{"compound": "lanthanum molybdenum oxide LaMoO3", "space_group": "Pnma", "system": "temperature: 300", "method": "r2SCAN+U", "4-phonon to total scattering rate ratio τ_4ph⁻¹/τ_tot⁻¹ for heat-carrying modes (phonon BTE, r2SCAN+U, 300 K) [%]": 7.8, "r2SCAN+U BTE phonon MFP at 50% thermal conductivity accumulation at 300 K [nm]": 46.8, "enhancement of lattice thermal conductivity by isotopic purification at 300 K (r2SCAN+U) [%]": 1.0}
{"compound": "gallium vanadium oxide Ga2VO4", "space_group": "P4122", "system": "temperature: 300", "method": "r2SCAN+U", "4-phonon to total scattering rate ratio τ_4ph⁻¹/τ_tot⁻¹ for heat-carrying modes (phonon BTE, r2SCAN+U, 300 K) [%]": 2.4, "r2SCAN+U BTE phonon MFP at 50% thermal conductivity accumulation at 300 K [nm]": 180.8}
{"compound": "scandium vanadium oxide ScV2O6", "space_group": "P1", "system": "temperature: 300", "method": "r2SCAN+U", "4-phonon to total scattering rate ratio τ_4ph⁻¹/τ_tot⁻¹ for heat-carrying modes (phonon BTE, r2SCAN+U, 300 K) [%]": 5.0, "r2SCAN+U BTE phonon MFP at 50% thermal conductivity accumulation at 300 K [nm]": 19.5, "enhancement of lattice thermal conductivity by isotopic purification at 300 K (r2SCAN+U) [%]": 0.03}
{"compound": "K2CeMnO4", "space_group": "P2/c", "system": "temperature: 300", "method": "r2SCAN+U", "4-phonon to total scattering rate ratio τ_4ph⁻¹/τ_tot⁻¹ for heat-carrying modes (phonon BTE, r2SCAN+U, 300 K) [%]": 12.4, "r2SCAN+U BTE phonon MFP at 50% thermal conductivity accumulation at 300 K [nm]": 12.2}
{"compound": "Gd3CuO6", "space_group": "P-1", "system": "temperature: 300", "method": "r2SCAN+U", "4-phonon to total scattering rate ratio τ_4ph⁻¹/τ_tot⁻¹ for heat-carrying modes (phonon BTE, r2SCAN+U, 300 K) [%]": 14.0, "r2SCAN+U BTE phonon MFP at 50% thermal conductivity accumulation at 300 K [nm]": 20.5}
{"compound": "magnesium molybdenum oxide MgMo2O4", "space_group": "Fd-3m", "system": "temperature: 300", "method": "r2SCAN+U", "4-phonon to total scattering rate ratio τ_4ph⁻¹/τ_tot⁻¹ for heat-carrying modes (phonon BTE, r2SCAN+U, 300 K) [%]": 3.1, "r2SCAN+U BTE phonon MFP at 50% thermal conductivity accumulation at 300 K [nm]": 117.0}
{"compound": "YScV2O8", "space_group": "I-4m2", "method": "r2SCAN+U", "4-phonon to total scattering rate ratio τ_4ph⁻¹/τ_tot⁻¹ for heat-carrying modes (phonon BTE, r2SCAN+U, 300 K) [%]": 16.0}
{"compound": "thallium manganese chloride TlMn2Cl6", "space_group": "P-31m", "method": "r2SCAN+U+rVV10", "4-phonon to total scattering rate ratio τ_4ph⁻¹/τ_tot⁻¹ for heat-carrying modes (phonon BTE, r2SCAN+U, 300 K) [%]": 16.0, "r2SCAN+U BTE phonon MFP at 50% thermal conductivity accumulation at 300 K [nm]": 6.4}
{"compound": "BaNiTeO6", "space_group": "P312", "method": "r2SCAN+U", "4-phonon to total scattering rate ratio τ_4ph⁻¹/τ_tot⁻¹ for heat-carrying modes (phonon BTE, r2SCAN+U, 300 K) [%]": 5.4}
{"compound": "CuGa2(SeO3)4", "space_group": "P21/c", "method": "r2SCAN+U+rVV10", "4-phonon to total scattering rate ratio τ_4ph⁻¹/τ_tot⁻¹ for heat-carrying modes (phonon BTE, r2SCAN+U, 300 K) [%]": 9.0, "r2SCAN+U BTE phonon MFP at 50% thermal conductivity accumulation at 300 K [nm]": 20.1}
{"compound": "Sr2CuO3Cl", "space_group": "P4/nmm", "method": "r2SCAN+U+rVV10", "4-phonon to total scattering rate ratio τ_4ph⁻¹/τ_tot⁻¹ for heat-carrying modes (phonon BTE, r2SCAN+U, 300 K) [%]": 8.8, "r2SCAN+U BTE phonon MFP at 50% thermal conductivity accumulation at 300 K [nm]": 19.2}
{"compound": "LiVSiO4", "space_group": "Pnma", "system": "temperature: 300", "method": "r2SCAN+U", "4-phonon to total scattering rate ratio τ_4ph⁻¹/τ_tot⁻¹ for heat-carrying modes (phonon BTE, r2SCAN+U, 300 K) [%]": 8.1, "r2SCAN+U BTE phonon MFP at 50% thermal conductivity accumulation at 300 K [nm]": 32.6}